Calculations on Mg/Hf co-doped rocksalt Al0.75Sc0.25N with 2.08% Mg and 2.08% Hf on the cation sites (stress-free, one quasi-random Al34Sc12HfMgN48 cell) with r2SCAN+rVV10 (remark: not checked against measurements) yield a lattice constant a of 4.190 Å.
Calculations on layered hexagonal (held flat) AlN with Y on 33.3% of the cation sites (clamped to the wurtzite phase's (0001) plane at +3% biaxial strain, one quasi-random Al32Y16N48 cell) with GGA-PBEsol (remark: not checked against measurements) yield a lattice constant a of 3.451 Å and a lattice constant c of 4.628 Å.
With GGA-PBEsol, we obtain for perovskite SrZrO3 with 1 Bi and 1 Li both substituting for Sr per 8 formula units (lowest arrangement found, stress-free, space group Pm, pseudocubic axes a ≤ b ≤ c) (remark: not checked against measurements) a lattice constant a of 4.062 Å, a lattice constant b of 4.076 Å, a lattice constant c of 4.081 Å, a volume per formula unit of 67.57 Å³, a mean bond angle at the anions that join octahedra of 152.4 degrees and a largest deviation of a cell angle from 90° of 0.9 degrees.
With GGA-PBEsol, we obtain for rock-salt MgO with 2 Al in place of Mg and 2 N in place of O in a 16 f.u. cell (lowest arrangement found, stress-free, space group Fmmm, pseudocubic axes a ≤ b ≤ c) (remark: not checked against measurements) a lattice constant a of 4.198 Å, a lattice constant b of 4.198 Å, a lattice constant c of 4.199 Å, a volume per formula unit of 18.50 Å³ and a largest deviation of a cell angle from 90° of 0.2 degrees.
With HSE, we obtain for non-centrosymmetric orthorhombic Pca21 ZrO2 co-substituted with N on 1.56% of the anion positions and Cl on 1.56% of the anion positions (stress-free, Zr32O62NCl cell) (remark: not checked against measurements) a lattice constant a of 5.286 Å, a lattice constant b of 5.076 Å and a lattice constant c of 5.100 Å.
With LDA, we obtain for Mg/Ge co-doped rocksalt GaN with 16.7% Mg and 16.7% Ge on the cation sites (stress-free, one quasi-random Ga32Mg8Ge8N48 cell) (remark: not checked against measurements) a lattice constant a of 4.192 Å.
Calculations on polar Pca21 HfO2 containing 12.5 La atoms per 100 cation sites and 3.12 compensating vacancies per 100 O sites (dopants successively filling adjacent cation sheets normal to [001]) (stress-free, Hf28La4O62 cell) with HSE (remark: not checked against measurements; the polar phase is strongly distorted) yield a lattice constant a of 5.260 Å, a lattice constant b of 5.129 Å and a lattice constant c of 5.135 Å.
With LDA, we obtain for Li/Ti co-doped rocksalt AlN with 2.08% Li and 4.17% Ti on the cation sites (stress-free, one quasi-random Al45Ti2LiN48 cell) (remark: not checked against measurements) a lattice constant a of 4.023 Å.
Calculations on polar orthorhombic (Pca21) Hf0.75Zr0.25O2 with Al on 6.25% of the cation sites and compensating vacancies on 1.56% of the O sites (stress-free, one quasi-random Hf23Zr7Al2O63 cell) with r²SCAN (remark: not checked against measurements) yield a lattice constant a of 5.255 Å, a lattice constant b of 5.019 Å and a lattice constant c of 5.055 Å.
Calculations on In/Y co-doped rocksalt AlN with 8.33% In and 8.33% Y on the cation sites (stress-free, one quasi-random Al40In4Y4N48 cell) with GGA-PBEsol (remark: not checked against measurements) yield a lattice constant a of 4.199 Å.
Calculations on perovskite (SrHfO3)_8 containing 6 substitutional Sn at Hf positions (one quasi-random cell, stress-free, space group P-1, pseudocubic axes a ≤ b ≤ c) with LDA (remark: not checked against measurements) yield a lattice constant a of 4.006 Å, a lattice constant b of 4.014 Å, a lattice constant c of 4.021 Å, a volume per formula unit of 64.66 Å³, a mean bond angle at the anions that join octahedra of 156.1 degrees and a largest deviation of a cell angle from 90° of 0.3 degrees.
With LDA, we obtain for Mg/Ge co-doped rocksalt GaN with 4.17% Mg and 4.17% Ge on the cation sites (stress-free, one quasi-random Ga44Mg2Ge2N48 cell) (remark: not checked against measurements) a lattice constant a of 4.186 Å.
With r2SCAN+rVV10, we obtain for the polar Pca2₁ phase of ZrO2 with 6.25 cat.% Mg and 6.25 cat.% Mo (stress-free, one quasi-random Zr28Mg2Mo2O64 cell) (remark: not checked against measurements) a lattice constant a of 5.264 Å, a lattice constant b of 5.035 Å and a lattice constant c of 5.069 Å.
With r2SCAN+rVV10, we obtain for (Zn, Hf) co-doped layered hexagonal Al0.75Sc0.25N with 2.08% Zn and 2.08% Hf on the cation sites, layers held flat (stress-free, one quasi-random Al34Sc12HfZnN48 cell) (remark: not checked against measurements) a lattice constant a of 3.403 Å and a lattice constant c of 4.280 Å.
With r²SCAN, we obtain for Si-doped wurtzite Zn0.67Mg0.33O with Si on 2.08% of cation sites and charge-compensating vacancies on 2.08% of cation sites (stress-free, one quasi-random Zn30Mg16SiO48 cell) (remark: not checked against measurements) a lattice constant a of 3.247 Å and a lattice constant c of 5.163 Å.
With LDA, we obtain for a (111) SrZrO3/BaZrO3 perovskite SL (2 and 2 cation planes in turn, stress-free, space group P-1, pseudocubic axes a ≤ b ≤ c) (remark: not checked against measurements) a lattice constant a of 4.088 Å, a lattice constant b of 4.109 Å, a lattice constant c of 4.111 Å, a volume per formula unit of 69.04 Å³, a mean bond angle at the anions that join octahedra of 161.3 degrees and a largest deviation of a cell angle from 90° of 0.1 degrees.